Simulation summary

## NbPd in Pmma, No. 51
RPA@r2SCAN results
ΔH$_{f}$: -0.31 eV atom⁻¹

## AgCu$_{2}$Al$_{2}$ in Cm, No. 8
mBEEF results
ΔH$_{f}$: -0.19 eV atom⁻¹

## In$_{3}$GaP$_{3}$Sb in Pm, No. 6
AM05 results
ΔH$_{f}$: -0.15 eV atom⁻¹

## In5GaP5As in P3m1
PBEsol results
ΔH$_{f}$: -0.21 eV atom⁻¹

## Sb2GeTe4 in C2/m
MACE-MPA-0 (machine-learned potential) results
ΔH$_{f}$: -0.10 eV atom⁻¹
expt.: Sb2GeTe4 (layered tetradymite-like, R-3m): formation enthalpy -79.14 kJ/mol (298 K, silver-saturated, extrapolated from 455-505 K, EMF of galvanic cells)

## Be$_{2}$Cd$_{2}$SeS$_{3}$ in Pm, No. 6
r²SCAN results
ΔH$_{f}$: -0.92 eV atom⁻¹

## Zr$_{2}$NbRuN$_{4}$ in Pmm2, No. 25
LDA results
remark: doubtful: it includes the strain energy of another functional's geometry
ΔH$_{f}$: -1.53 eV atom⁻¹

## Ca$_{2}$AlGeP in P2$_{1}$/m, No. 11
PBEsol results
ΔH$_{f}$: -0.78 eV atom⁻¹

## Y$_{2}$AgF$_{8}$ in C2/m, No. 12
HSE06 results
ΔH$_{f}$: -3.37 eV atom⁻¹

## ZnSbSe$_{2}$S in P$\bar{1}$, No. 2
r2SCAN+D3(BJ) results
ΔH$_{f}$: -0.26 eV atom⁻¹

## TaAu3 in P4/mmm
mBEEF results
ΔH$_{f}$: -0.12 eV atom⁻¹

## Ag2CdGeS4 in I-42m
LDA results
ΔH$_{f}$: -0.39 eV atom⁻¹

## Ba2SrWO6 in C2/m
HSE06 results
ΔH$_{f}$: -2.78 eV atom⁻¹

## YAlSi in P$\bar{6}$m2, No. 187
RPA@r2SCAN results
ΔH$_{f}$: -0.67 eV atom⁻¹

## Cu$_{3}$AlS$_{4}$ in I$\bar{4}$2m, No. 121
r²SCAN results
ΔH$_{f}$: -0.65 eV atom⁻¹

## TaW2N3 in R32
r²SCAN results
ΔH$_{f}$: -0.56 eV atom⁻¹

## thortveitite-type In2Ge2O7 in C2/m
LDA results
ΔH$_{f}$: -1.94 eV atom⁻¹

## Ca6HfSe8 in Fm-3m
optB88-vdW results
ΔH$_{f}$: -2.01 eV atom⁻¹

## Zr$_{2}$HfN$_{3}$ in Immm, No. 71
r2SCAN+D3(BJ) results
ΔH$_{f}$: -2.01 eV atom⁻¹

## CaSc$_{2}$AlO in P4/mmm, No. 123
SCAN+rVV10 results
ΔH$_{f}$: -1.49 eV atom⁻¹

## Mg2La2Sb2N in I4/mmm
HSE06 results
ΔH$_{f}$: -1.13 eV atom⁻¹

## Ta$_{4}$C$_{3}$O in Pm$\bar{3}$m, No. 221
HSE06 results
remark: doubtful: it includes the strain energy of another functional's geometry
ΔH$_{f}$: -0.81 eV atom⁻¹

## Sc2InGaN4 in C2/m
LDA results
remark: doubtful: it includes the strain energy of another functional's geometry
ΔH$_{f}$: -1.41 eV atom⁻¹

## Zn$_{5}$S$_{4}$Te in I$\bar{4}$m2, No. 119
vdW-DF3-opt2 results
remark: doubtful: it includes the strain energy of another functional's geometry
ΔH$_{f}$: -0.76 eV atom⁻¹